When rhombohedral CrTiCN in R3m (-3% biaxial strain in the (0001) plane) is calculated with DFT-r2SCAN (remark: doubtful), the largest spin moment on one atom is 2.301 μB.